Within DFT (r2SCAN), TiV₂Sn (Ama2) is found to have an avg. Bader vol. (Ti) of 12.2 Å^3, an avg. Bader vol. (V) of 14.5 Å^3 and an avg. Bader vol. (Sn) of 24.9 Å^3.
Within DFT (r2SCAN), Au₉ZnIn₂ (P-1) is found to have an avg. Bader vol. (Au) of 20.2 Å^3, an avg. Bader vol. (Zn) of 13.2 Å^3 and an avg. Bader vol. (In) of 16.7 Å^3.
Within DFT (r2SCAN), Pd₂Pt₃Al₃ (Immm) is found to have an avg. Bader vol. (Pd) of 16.9 Å^3, an avg. Bader vol. (Pt) of 22.3 Å^3 and an avg. Bader vol. (Al) of 5.2 Å^3.
CsHgBr₂F (P2₁/m) was studied in r2SCAN+rVV10, where its avg. Bader vol. (Cs) equals 36.1 Å^3, its avg. Bader vol. (Hg) equals 22.5 Å^3, its avg. Bader vol. (Br) equals 36.6 Å^3 and its avg. Bader vol. (F) equals 16.5 Å^3.
Zr₂AtCl₅ (Amm2) was studied in r2SCAN+rVV10, where its avg. Bader vol. (Zr) equals 13.5 Å^3, its avg. Bader vol. (At) equals 49.5 Å^3 and its avg. Bader vol. (Cl) equals 32.1 Å^3.
Within DFT (r2SCAN), ThCuSi (P-6m2) is found to have an avg. Bader vol. (Th) of 23.0 Å^3, an avg. Bader vol. (Cu) of 16.9 Å^3 and an avg. Bader vol. (Si) of 20.7 Å^3.
Within DFT (r2SCAN), Ca2Zn4SnGe3 (P-4m2) is found to have an avg. Bader vol. (Ca) of 14.9 Å^3, an avg. Bader vol. (Zn) of 17.2 Å^3, an avg. Bader vol. (Sn) of 26.4 Å^3 and an avg. Bader vol. (Ge) of 25.4 Å^3.
Ba₃Ga₂Al₃ (Cmcm) was studied in DFT (r2SCAN), where its avg. Bader vol. (Ba) equals 31.1 Å^3, its avg. Bader vol. (Ga) equals 32.5 Å^3 and its avg. Bader vol. (Al) equals 27.1 Å^3.
Within DFT (r2SCAN), TmTaO4 (P2/c) is found to have an avg. Bader vol. (Tm) of 11.7 Å^3, an avg. Bader vol. (Ta) of 9.3 Å^3 and an avg. Bader vol. (O) of 12.5 Å^3.
Within DFT (r2SCAN), Pd₆SnSb (P4/mmm) is found to have an avg. Bader vol. (Pd) of 16.0 Å^3, an avg. Bader vol. (Sn) of 15.6 Å^3 and an avg. Bader vol. (Sb) of 17.3 Å^3.
Within DFT (r2SCAN), YbBe₂Si₂ (P4/nmm) is found to have an avg. Bader vol. (Yb) of 14.8 Å^3, an avg. Bader vol. (Be) of 3.0 Å^3 and an avg. Bader vol. (Si) of 25.0 Å^3.
Within DFT (r2SCAN), Ni₈Al₂P (Immm) is found to have an avg. Bader vol. (Ni) of 12.6 Å^3, an avg. Bader vol. (Al) of 5.2 Å^3 and an avg. Bader vol. (P) of 12.1 Å^3.
Within r2SCAN+rVV10, NbI₃ (niobium triiodide) (C2/m) is found to have an avg. Bader vol. (Nb) of 15.8 Å^3 and an avg. Bader vol. (I) of 43.2 Å^3.
AlSO₂Cl₃ (P-1) was studied in r2SCAN+rVV10, where its avg. Bader vol. (Al) equals 4.1 Å^3, its avg. Bader vol. (S) equals 13.5 Å^3, its avg. Bader vol. (Cl) equals 34.2 Å^3 and its avg. Bader vol. (O) equals 16.2 Å^3.
Within DFT (r2SCAN), Na₃LiTeO₅ (P-1) is found to have an avg. Bader vol. (Na) of 8.1 Å^3, an avg. Bader vol. (Li) of 3.2 Å^3, an avg. Bader vol. (Te) of 8.8 Å^3 and an avg. Bader vol. (O) of 16.1 Å^3.
Within DFT (r2SCAN), Mn₆Ga₂N (P4/mmm) is found to have an avg. Bader vol. (Mn) of 12.7 Å^3, an avg. Bader vol. (Ga) of 18.2 Å^3 and an avg. Bader vol. (N) of 9.9 Å^3.
Within r2SCAN+rVV10, Y₂PoSe₂ (Immm) is found to have an avg. Bader vol. (Y) of 15.8 Å^3, an avg. Bader vol. (Po) of 55.1 Å^3 and an avg. Bader vol. (Se) of 38.0 Å^3.
Within DFT (r2SCAN), LaOs₄As₁₂ (Im-3) is found to have an avg. Bader vol. (La) of 20.7 Å^3, an avg. Bader vol. (Os) of 18.2 Å^3 and an avg. Bader vol. (As) of 18.5 Å^3.
Within DFT (r2SCAN), Ti₂Rh₅Ga (Pbam) is found to have an avg. Bader vol. (Ti) of 8.9 Å^3, an avg. Bader vol. (Rh) of 16.4 Å^3 and an avg. Bader vol. (Ga) of 11.6 Å^3.
IrPS (Pca2₁) was studied in DFT (r2SCAN), where its avg. Bader vol. (Ir) equals 16.2 Å^3, its avg. Bader vol. (P) equals 13.2 Å^3 and its avg. Bader vol. (S) equals 16.1 Å^3.
Nb₆O (C2/m) was studied in DFT (r2SCAN), where its avg. Bader vol. (Nb) equals 17.7 Å^3 and its avg. Bader vol. (O) equals 8.9 Å^3.
Within DFT (r2SCAN), Ba₃RhO₆ (C2/m) is found to have an avg. Bader vol. (Ba) of 23.7 Å^3, an avg. Bader vol. (Rh) of 9.6 Å^3 and an avg. Bader vol. (O) of 14.4 Å^3.
Within DFT (r2SCAN), Mn₃FePt₁₂ (P4/mmm) is found to have an avg. Bader vol. (Mn) of 9.6 Å^3, an avg. Bader vol. (Fe) of 9.5 Å^3 and an avg. Bader vol. (Pt) of 16.7 Å^3.
Ca₈NiAu₂ (C2/m) was studied in DFT (r2SCAN), where its avg. Bader vol. (Ca) equals 24.0 Å^3, its avg. Bader vol. (Ni) equals 48.2 Å^3 and its avg. Bader vol. (Au) equals 57.7 Å^3.